Task: estimate the HSE06, with r2SCAN's spin-orbit correction result for Cs2GaSb2 (cesium gallium antimonide) in Pnma.
Answer: theoretical band gap in the photodiode 1.50 eV

Task: estimate the HSE06, with r2SCAN's spin-orbit correction result for HfGe2N4 in R-3m (wavelength: 355, thickness: 2000, diameter: 50, bias: 3, gap: HSE06, bands: semilocal).
Answer: theoretical band gap in the photodiode 2.62 eV

Task: estimate the HSE06, with r2SCAN's spin-orbit correction result for CaLaAs2 in P63/mmc (wavelength: 850, thickness: 1500, diameter: 20, bias: 2, gap: HSE06, bands: hse06).
Answer: theoretical band gap in the photodiode 0.69 eV

Q: What does HSE06, without spin-orbit coupling give for alpha-vanadium pentoxide (wavelength: 248, thickness: 2000, diameter: 80, bias: 5, gap: HSE06, bands: semilocal)?
A: The theoretical band gap in the photodiode is 3.26 eV.

Q: What does HSE06, with r2SCAN's spin-orbit correction give for La2ZnSnO6 in P21/c (wavelength: 193, thickness: 2000, diameter: 50, bias: 3, gap: HSE06, bands: semilocal)?
A: The theoretical band gap in the photodiode is 4.75 eV.

Q: What does HSE06, with r2SCAN's spin-orbit correction give for palladium phosphide sulfide in Pbcn?
A: The theoretical band gap in the photodiode is 1.80 eV.

Task: estimate the HSE06, with r2SCAN's spin-orbit correction result for Ba3CaMg5Bi6 in Cm.
Answer: theoretical band gap in the photodiode 0.58 eV

Task: estimate the HSE06, with r2SCAN's spin-orbit correction result for CoAuO2 (cobalt gold oxide) in P63/mmc (wavelength: 530, thickness: 600, diameter: 10, bias: 0.5, gap: HSE06, bands: semilocal).
Answer: theoretical band gap in the photodiode 1.31 eV

Q: What does HSE06, without spin-orbit coupling give for TiSi39C40 in Pmm2 (wavelength: 355, thickness: 2000, diameter: 80, bias: 5, gap: HSE06, bands: semilocal)?
A: The theoretical band gap in the photodiode is 2.20 eV.

Q: What does HSE06, with r2SCAN's spin-orbit correction give for KNaIn2O4 in R-3m (wavelength: 248, thickness: 2000, diameter: 50, bias: 3, gap: HSE06, bands: semilocal, hole mobility: 1) (remark: with an input set by hand)?
A: The theoretical band gap in the photodiode is 3.68 eV.

Q: What does HSE06, with r2SCAN's spin-orbit correction give for GaAl2N3 (gallium aluminum nitride) in Pnnm (wavelength: 193, thickness: 2000, diameter: 80, bias: 5, gap: HSE06, bands: semilocal)?
A: The theoretical band gap in the photodiode is 4.65 eV.

Q: What does HSE06, with r2SCAN's spin-orbit correction give for α-germanium selenide in Pnma (wavelength: 580, thickness: 500, diameter: 5, bias: 0, gap: HSE06, bands: semilocal)?
A: The theoretical band gap in the photodiode is 1.41 eV.

Task: estimate the HSE06, with r2SCAN's spin-orbit correction and a shift set by hand result for monoclinic SiAs in C2/m (wavelength: 580, thickness: 500, diameter: 5, bias: 0, gap: HSE06, bands: semilocal, shift: -0.3) (remark: with an input set by hand).
Answer: theoretical band gap in the photodiode 1.22 eV

Task: estimate the HSE06, with r2SCAN's spin-orbit correction result for KZnGaAs2 (potassium zinc gallium arsenide) in Pnma (wavelength: 940, thickness: 600, diameter: 5, bias: 1.2, gap: HSE06, bands: hse06).
Answer: theoretical band gap in the photodiode 0.78 eV

Task: estimate the HSE06, with r2SCAN's spin-orbit correction result for HgGaAlSiAs4 in I-4 (wavelength: 940, thickness: 600, diameter: 5, bias: 1.2, gap: HSE06, bands: hse06).
Answer: theoretical band gap in the photodiode 0.97 eV

Q: What does HSE06, with r2SCAN's spin-orbit correction give for K3NaSn4O6 (potassium sodium tin oxide) in R3 (wavelength: 580, thickness: 600, diameter: 10, bias: 0.5, gap: HSE06, bands: semilocal)?
A: The theoretical band gap in the photodiode is 1.50 eV.

Task: estimate the HSE06, with r2SCAN's spin-orbit correction result for Ge2TeSe in R3m (wavelength: 670, thickness: 2500, diameter: 30, bias: 5, gap: HSE06, bands: semilocal).
Answer: theoretical band gap in the photodiode 0.62 eV

Task: estimate the HSE06, with r2SCAN's spin-orbit correction result for Li2Cd(CN2)2 in P-3m1 (wavelength: 248, thickness: 2000, diameter: 50, bias: 3, gap: HSE06, bands: semilocal).
Answer: theoretical band gap in the photodiode 4.24 eV

Task: estimate the HSE06, with r2SCAN's spin-orbit correction result for BaSrMg4BiAs3 in C2/m (wavelength: 580, thickness: 500, diameter: 5, bias: 0, gap: HSE06, bands: semilocal).
Answer: theoretical band gap in the photodiode 1.01 eV

Task: estimate the HSE06, with r2SCAN's spin-orbit correction result for calcium orthostannate in Pbam (wavelength: 193, thickness: 2000, diameter: 80, bias: 5, gap: HSE06, bands: semilocal).
Answer: theoretical band gap in the photodiode 4.55 eV

Q: What does HSE06, with r2SCAN's spin-orbit correction and a shift set by hand give for zinc-blende InP in F-43m (wavelength: 670, thickness: 2000, diameter: 20, bias: 3, gap: HSE06, bands: semilocal, shift: 0.35) (remark: with an input set by hand)?
A: The theoretical band gap in the photodiode is 1.68 eV.

Task: estimate the HSE06, with r2SCAN's spin-orbit correction result for Sc3InO6 (scandium indium oxide) in Ia-3 (wavelength: 193, thickness: 1200, diameter: 40, bias: 3, gap: HSE06, bands: semilocal).
Answer: theoretical band gap in the photodiode 4.66 eV

Task: estimate the HSE06, with r2SCAN's spin-orbit correction result for Pd3P4S2 in Pbca (wavelength: 630, thickness: 500, diameter: 5, bias: 0, gap: HSE06, bands: semilocal).
Answer: theoretical band gap in the photodiode 1.51 eV

Q: What does HSE06, with r2SCAN's spin-orbit correction give for CdZn2Ge3As2P4 in I-42d (wavelength: 670, thickness: 2000, diameter: 20, bias: 3, gap: HSE06, bands: hse06)?
A: The theoretical band gap in the photodiode is 1.56 eV.

Q: What does HSE06, with r2SCAN's spin-orbit correction give for CdSiSb2 in I-42d (wavelength: 850, thickness: 800, diameter: 10, bias: 2.8, gap: HSE06, bands: hse06)?
A: The theoretical band gap in the photodiode is 0.80 eV.

Task: estimate the HSE06, with r2SCAN's spin-orbit correction result for Ga2GeAs2 in Imm2 (wavelength: 850, thickness: 800, diameter: 10, bias: 2.8, gap: HSE06, bands: hse06).
Answer: theoretical band gap in the photodiode 1.13 eV

Q: What does HSE06, with r2SCAN's spin-orbit correction give for CaPb4Te5 (calcium lead telluride) in I4/m (wavelength: 850, thickness: 600, diameter: 5, bias: 1.2, gap: HSE06, bands: hse06)?
A: The theoretical band gap in the photodiode is 0.84 eV.

Q: What does HSE06, with r2SCAN's spin-orbit correction give for KNaZnIn2O5 in P3m1 (wavelength: 248, thickness: 2000, diameter: 50, bias: 3, gap: HSE06, bands: semilocal)?
A: The theoretical band gap in the photodiode is 2.98 eV.

Q: What does HSE06, with r2SCAN's spin-orbit correction give for strontium aluminate in P21?
A: The theoretical band gap in the photodiode is 5.95 eV.

Task: estimate the HSE06, with r2SCAN's spin-orbit correction result for Bi2SnS4 (bismuth tin sulfide) in P63mc (wavelength: 940, thickness: 800, diameter: 10, bias: 2.8, gap: HSE06, bands: hse06).
Answer: theoretical band gap in the photodiode 0.64 eV

Q: What does HSE06, with r2SCAN's spin-orbit correction give for AlGe8Sb in Pmn21 (wavelength: 940, thickness: 800, diameter: 10, bias: 2.8, gap: HSE06, bands: hse06)?
A: The theoretical band gap in the photodiode is 0.65 eV.

Task: estimate the HSE06, with r2SCAN's spin-orbit correction result for magnesium orthotellurate in R-3 (wavelength: 193, thickness: 1200, diameter: 40, bias: 3, gap: HSE06, bands: semilocal).
Answer: theoretical band gap in the photodiode 5.11 eV